HSE06 predicts that Si on Ga's site next to Zn on Ga's site in beta-Ga2O3 in C2/m (in its lowest form at each charge) (remark: not checked against measurements) has a minimum principal component of the elastic dipole tensor for q = 0 (positive = expansive) of -3.5 eV, an intermediate eigenvalue of the elastic dipole tensor in charge state 0 (positive for lattice expansion) of -2.4 eV and a P_1 in the 0 charge state (elastic dipole principal values ordered P_1 ≥ P_2 ≥ P_3, positive for dilatation of the crystal) of -1.8 eV.

r2SCAN predicts that a substitutional F impurity at the O site neighboring an O monovacancy in monoclinic zirconium dioxide in No. 14 (lowest-energy state along the hop path) (remark: a rival form or path lies close; not checked against measurements) has a lowest principal value of the defect elastic dipole, q = +1, Fermi energy at the valence-band maximum (expansion positive) of -3.8 eV, an intermediate principal double-force moment of the defect (elastic dipole, positive = expansive), charge +1, Fermi level at the top of the valence band of -1.0 eV and a largest elastic dipole eigenvalue at charge +1, Fermi energy at the valence-band maximum (positive if the lattice expands) of 1.9 eV.

HSE06 predicts that a substitutional Ti impurity at the Si site neighboring a C monovacancy in 4H-silicon carbide (ground-state structure at each charge state q) (remark: not checked against measurements) has a lowest principal value of the defect elastic dipole, q = +1, Fermi energy at the valence-band maximum (expansion positive) of -2.5 eV, an intermediate principal double-force moment of the defect (elastic dipole, positive = expansive), charge +1, Fermi level at the top of the valence band of -1.4 eV and a largest elastic dipole eigenvalue at charge +1, Fermi energy at the valence-band maximum (positive if the lattice expands) of 7.5 eV.

HSE06 gives a Pt interstitial in cubic gallium(III) arsenide (ground-state structure at each charge state q) a lowest principal value of the defect elastic dipole, q = +1, Fermi energy at the valence-band maximum (expansion positive) of 7.2 eV, an intermediate principal double-force moment of the defect (elastic dipole, positive = expansive), charge +1, Fermi level at the top of the valence band of 8.9 eV and a largest elastic dipole eigenvalue at charge +1, Fermi energy at the valence-band maximum (positive if the lattice expands) of 11.7 eV.

DD-r2SCAN predicts that Si on Hf's site next to Sn on Hf's site in monoclinic HfO2 in P21/c (in its lowest form at each charge) (remark: not checked against measurements) has a minimum principal component of the elastic dipole tensor for q = 0 (positive = expansive) of -9.6 eV, an intermediate eigenvalue of the elastic dipole tensor in charge state 0 (positive for lattice expansion) of -0.7 eV and a P_1 in the 0 charge state (elastic dipole principal values ordered P_1 ≥ P_2 ≥ P_3, positive for dilatation of the crystal) of 13.1 eV.

HSE06 gives a Be interstitial in α-quartz germania (lowest-energy state along the hop path) (remark: not checked against measurements) a lowest principal value of the defect elastic dipole, q = +2, Fermi energy at the valence-band maximum (expansion positive) of -3.8 eV, an intermediate principal double-force moment of the defect (elastic dipole, positive = expansive), charge +2, Fermi level at the top of the valence band of 0.2 eV and a largest elastic dipole eigenvalue at charge +2, Fermi energy at the valence-band maximum (positive if the lattice expands) of 1.3 eV.

HSE06 gives a substitutional Mg impurity at the In site neighboring an In monovacancy in bixbyite indium(III) oxide (ground-state structure at each charge state q) (remark: the pair may not be bound; the supercell may bias an open shell's anisotropy; not checked against measurements) a lowest principal value of the defect elastic dipole, q = -3, Fermi energy at the valence-band maximum (expansion positive) of 3.8 eV, an intermediate principal double-force moment of the defect (elastic dipole, positive = expansive), charge -3, Fermi level at the top of the valence band of 4.6 eV and a largest elastic dipole eigenvalue at charge -3, Fermi energy at the valence-band maximum (positive if the lattice expands) of 9.1 eV.

DD-r2SCAN gives a substitutional Ag impurity at the Zn site neighboring a substitutional Na impurity at the Zn site in zinc-blende ZnS in No. 216 (ground-state structure at each charge state q) (remark: not checked against measurements) a minimum principal component of the elastic dipole tensor for q = 0 (positive = expansive) of 3.4 eV, an intermediate eigenvalue of the elastic dipole tensor in charge state 0 (positive for lattice expansion) of 13.0 eV and a P_1 in the 0 charge state (elastic dipole principal values ordered P_1 ≥ P_2 ≥ P_3, positive for dilatation of the crystal) of 14.5 eV.

HSE06 gives Mg on Ga's site next to a vacancy of Ga in zinc-blende GaP in F-43m (in its lowest form at each charge) (remark: the pair may not be bound; not checked against measurements) a lowest principal value of the defect elastic dipole, q = -3, Fermi energy at the valence-band maximum (expansion positive) of -10.6 eV, an intermediate principal double-force moment of the defect (elastic dipole, positive = expansive), charge -3, Fermi level at the top of the valence band of -0.2 eV and a largest elastic dipole eigenvalue at charge -3, Fermi energy at the valence-band maximum (positive if the lattice expands) of 0.0 eV.

HSE06 gives a substitutional Li impurity at the Ga site neighboring a substitutional Si impurity at the Ga site in wurtzite gallium(III) nitride (ground-state structure at each charge state q) (remark: not checked against measurements) a lowest principal value of the defect elastic dipole, q = +1, Fermi energy at the valence-band maximum (expansion positive) of -5.9 eV, an intermediate principal double-force moment of the defect (elastic dipole, positive = expansive), charge +1, Fermi level at the top of the valence band of -3.3 eV and a largest elastic dipole eigenvalue at charge +1, Fermi energy at the valence-band maximum (positive if the lattice expands) of 2.0 eV.

DD-r2SCAN gives a substitutional Mg impurity at the Si site neighboring Si on the N site in beta-silicon nitride in No. 176 (ground-state structure at each charge state q) (remark: not checked against measurements) a lowest principal value of the defect elastic dipole, q = +3, Fermi energy at the valence-band maximum (expansion positive) of -13.8 eV, an intermediate principal double-force moment of the defect (elastic dipole, positive = expansive), charge +3, Fermi level at the top of the valence band of 1.1 eV and a largest elastic dipole eigenvalue at charge +3, Fermi energy at the valence-band maximum (positive if the lattice expands) of 16.6 eV.

DD-r2SCAN gives a substitutional Sn impurity at the Si site neighboring a K interstitial in quartz (silicon dioxide) in No. 154 (ground-state structure at each charge state q) (remark: depends on the cell's size; not checked against measurements) a lowest principal value of the defect elastic dipole, q = +1, Fermi energy at the valence-band maximum (expansion positive) of 3.6 eV, an intermediate principal double-force moment of the defect (elastic dipole, positive = expansive), charge +1, Fermi level at the top of the valence band of 7.8 eV and a largest elastic dipole eigenvalue at charge +1, Fermi energy at the valence-band maximum (positive if the lattice expands) of 16.7 eV.

r2SCAN predicts that a substitutional Hf impurity at the Al site neighboring a N monovacancy in 2H-aluminum nitride (ground-state structure at each charge state q) (remark: not checked against measurements) has a minimum principal component of the elastic dipole tensor for q = 0 (positive = expansive) of 3.9 eV, an intermediate eigenvalue of the elastic dipole tensor in charge state 0 (positive for lattice expansion) of 7.2 eV and a P_1 in the 0 charge state (elastic dipole principal values ordered P_1 ≥ P_2 ≥ P_3, positive for dilatation of the crystal) of 11.6 eV.

HSE06 predicts that a substitutional Cl impurity at the O site neighboring an O monovacancy in wurtzite beryllia in No. 186 (lowest-energy state along the hop path) (remark: the pair may not be bound; a rival form or path lies close; not checked against measurements) has a lowest principal value of the defect elastic dipole, q = +3, Fermi energy at the valence-band maximum (expansion positive) of 20.7 eV, an intermediate principal double-force moment of the defect (elastic dipole, positive = expansive), charge +3, Fermi level at the top of the valence band of 21.1 eV and a largest elastic dipole eigenvalue at charge +3, Fermi energy at the valence-band maximum (positive if the lattice expands) of 35.7 eV.

HSE06 predicts that a substitutional C impurity at the Al site neighboring a substitutional Ge impurity at the Al site in corundum (aluminum oxide) (ground-state structure at each charge state q) (remark: the supercell may bias an open shell's anisotropy; not checked against measurements) has a lowest principal value of the defect elastic dipole, q = +1, Fermi energy at the valence-band maximum (expansion positive) of -7.0 eV, an intermediate principal double-force moment of the defect (elastic dipole, positive = expansive), charge +1, Fermi level at the top of the valence band of -7.0 eV and a largest elastic dipole eigenvalue at charge +1, Fermi energy at the valence-band maximum (positive if the lattice expands) of 14.4 eV.

r2SCAN predicts that a substitutional Fe impurity at the Sn site in rutile stannic oxide (ground-state structure at each charge state q) (remark: the supercell may bias an open shell's anisotropy; not checked against measurements) has a lowest principal value of the defect elastic dipole, q = -1, Fermi energy at the valence-band maximum (expansion positive) of -4.8 eV, an intermediate principal double-force moment of the defect (elastic dipole, positive = expansive), charge -1, Fermi level at the top of the valence band of -3.2 eV and a largest elastic dipole eigenvalue at charge -1, Fermi energy at the valence-band maximum (positive if the lattice expands) of -1.0 eV.